compound; case; functional; remark; result
3-atom ruthenium cluster supported on α-cristobalite SiO₂(101) with Si-H groups at a coverage of 4.9 nm⁻²; putative ground state, reactive adsorption included; r²SCAN+rVV10; it reacts with the surface, and a lower structure may well be missing; "shortest Ru-Ru distance within the cluster 2.20 Å; shortest distance to a surface H atom 1.59 Å; net Bader charge on the cluster -0.39 e; net Hirshfeld spin moment on the cluster 0.0 μB; adhesion energy against the free cluster frozen in this shape (positive if bound) 6.08 eV"
a 6-atom Ru cluster on bare β-Mo2N(001); lowest flat-lying form; PBEsol; the flat form isn't level; "shortest Ru-Ru distance within the cluster 2.44 Å; shortest distance to a surface N atom 1.92 Å; net Bader charge on the cluster -1.88 e; net Hirshfeld spin moment on the cluster 0.0 μB; adhesion energy against the free cluster frozen in this shape (positive if bound) 22.38 eV"
Ru2/Cu(111); energetically best arrangement flat on the substrate; r²SCAN+rVV10; -; "shortest Ru-Ru distance within the cluster 2.30 Å; shortest distance to a surface Cu atom 2.45 Å; net Bader charge on the cluster 0.02 e; net Hirshfeld spin moment on the cluster 4.3 μB; adhesion energy against the free cluster frozen in this shape (positive if bound) 5.49 eV"
Ru4/Pt(111); most stable structure that is 3D or stands on the surface; r²SCAN+rVV10; the program warned about an electronic state; "shortest Ru-Ru distance within the cluster 2.26 Å; shortest distance to a surface Pt atom 2.51 Å; net Bader charge on the cluster 0.99 e; net Hirshfeld spin moment on the cluster 3.2 μB; adhesion energy against the free cluster frozen in this shape (positive if bound) 9.85 eV"
4-atom Ru cluster on the unpassivated (001) surface of β-Mo₂N-type tetragonal W₂N; most stable structure that is 3D or stands on the surface; PBEsol; the surface is metastable, as it has a lower form; "shortest Ru-Ru distance within the cluster 2.36 Å; shortest distance to a surface N atom 1.98 Å; net Bader charge on the cluster -1.02 e; net Hirshfeld spin moment on the cluster 0.0 μB; adhesion energy against the free cluster frozen in this shape (positive if bound) 14.05 eV"
4-atom Ru cluster on TiN(111), with a full layer of O in the places of the next N, and H on one O in three; energetically best arrangement flat on the substrate; r²SCAN+rVV10; "the flat form may be barely stable, or a saddle; an idealized termination"; "shortest Ru-Ru distance within the cluster 2.25 Å; shortest distance to a surface O atom 2.01 Å; net Bader charge on the cluster 0.88 e; net Hirshfeld spin moment on the cluster 0.8 μB; adhesion energy against the free cluster frozen in this shape (positive if bound) 3.91 eV"
Ru2/Rh(111); energetically best arrangement flat on the substrate; PBEsol; its magnetic state differs between methods; "shortest Ru-Ru distance within the cluster 2.27 Å; shortest distance to a surface Rh atom 2.37 Å; net Bader charge on the cluster 0.27 e; net Hirshfeld spin moment on the cluster 0.0 μB; adhesion energy against the free cluster frozen in this shape (positive if bound) 7.70 eV"
Ru_3 on graphene; energetically best arrangement flat on the substrate; r²SCAN+rVV10; the flat form isn't level; "shortest Ru-Ru distance within the cluster 2.20 Å; shortest distance to a surface C atom 2.15 Å; net Bader charge on the cluster 0.59 e; net Hirshfeld spin moment on the cluster 2.0 μB; adhesion energy against the free cluster frozen in this shape (positive if bound) 2.50 eV"